OH⁻ formation via the gas-phase ion-pair process Al(OH) + e → OH⁻ + Al⁺ + e
functional: ωB97M-V//ωB97X-D3(BJ)
remark: not checked against measurements
reaction threshold energy from thermochemistry at 0 K: 9.63 eV

the gas-phase dissociative electron attachment e⁻ + RuMeF → RuMe⁻ + F
functional: r2SCAN-D4//ωB97X-D3(BJ)
remark: not checked against measurements
reaction threshold energy from thermochemistry at 0 K: 3.93 eV

gas-phase dissociative electron attachment e⁻ + i-C3F7CN → CF3CFCN + CF3⁻, parent molecule: heptafluoroisobutyronitrile
functional: ωB97M-V//ωB97X-D3(BJ)
remark: not checked against measurements
reaction threshold energy from thermochemistry at 0 K: 1.64 eV

O-loss channel forming W(O)H2⁻ in DEA to gaseous WO2H2
functional: PBE0-D3(BJ)//ωB97X-D3(BJ)
remark: not checked against measurements; a ground state's spin is unsure
reaction threshold energy from thermochemistry at 0 K: 6.08 eV

gas-phase ion-pair formation e⁻ + AsH2(OMe) → AsH(OMe)⁺ + H⁻ + e⁻
functional: ωB97M-V//ωB97X-D3(BJ)
remark: not checked against measurements
reaction threshold energy from thermochemistry at 0 K: 10.09 eV

dissociative electron ionisation of an isolated AsOF2 molecule giving neutral AsOF, F⁺ and 2 outgoing electrons
functional: PBE0-D3(BJ)//ωB97X-D3(BJ)
remark: not checked against measurements
reaction threshold energy from thermochemistry at 0 K: 19.96 eV

electron-impact cracking of NHCl gas to NCl⁺ + H + 2e⁻
functional: B2GP-PLYP-D3(BJ)//ωB97X-D3(BJ)
remark: not checked against measurements
reaction threshold energy from thermochemistry at 0 K: 14.07 eV

gas-phase dissociative electron attachment e⁻ + FeCp(CO) → Fe(CO) + Cp⁻
functional: r2SCAN-D4//ωB97X-D3(BJ)
remark: not checked against measurements; a ground state's spin is unsure
reaction threshold energy from thermochemistry at 0 K: 2.34 eV

the gas-phase ion-pair formation e⁻ + SnCl4(NCMe) → SnCl4⁻ + MeCN⁺ + e⁻, NCMe: acetonitrile
functional: r2SCAN-D4//ωB97X-D3(BJ)
remark: not checked against measurements
reaction threshold energy from thermochemistry at 0 K: 9.39 eV

gas-phase dissociative electron attachment e⁻ + AlCl3(NMe3) → AlCl2(NMe3)⁻ + Cl
functional: B2GP-PLYP-D3(BJ)//ωB97X-D3(BJ)
remark: not checked against measurements
reaction threshold energy from thermochemistry at 0 K: 4.22 eV

the gas-phase dissociative electron attachment e⁻ + GeMe3(OCH2CF3) → GeMe2(OCH2CF3)⁻ + CH3
functional: r2SCAN-D4//ωB97X-D3(BJ)
remark: not checked against measurements
reaction threshold energy from thermochemistry at 0 K: 1.29 eV

gas-phase dissociative ionization e⁻ + Mo(dmae)2 → Mo(dmae)⁺ + dmae + 2 e⁻, dmae: 2-dimethylaminoethoxo
functional: B2GP-PLYP-D3(BJ)//ωB97X-D3(BJ)
remark: not checked against measurements; a ground state's spin is unsure
reaction threshold energy from thermochemistry at 0 K: 10.62 eV

gas-phase dissociative electron attachment e⁻ + SeH(NHMe) → Se(NHMe)⁻ + H
functional: PBE0-D3(BJ)//ωB97X-D3(BJ)
remark: not checked against measurements
reaction threshold energy from thermochemistry at 0 K: 1.39 eV

gas-phase dissociative electron attachment e⁻ + Si(OH)(OEt) → Si(OEt) + OH⁻
functional: CCSD(T)//ωB97X-D3(BJ)
remark: not checked against measurements
reaction threshold energy from thermochemistry at 0 K: 3.55 eV

gas-phase ion-pair formation e⁻ + SiCl2(OMe2) → SiCl(OMe2)⁺ + Cl⁻ + e⁻
functional: r2SCAN-D4//ωB97X-D3(BJ)
remark: not checked against measurements
reaction threshold energy from thermochemistry at 0 K: 6.79 eV

the gas-phase dissociative ionization e⁻ + RhCp(chd) → RhCp + chd⁺ + 2 e⁻, chd: 1,3-cyclohexadiene
functional: ωB97M-V//ωB97X-D3(BJ)
remark: not checked against measurements
reaction threshold energy from thermochemistry at 0 K: 11.04 eV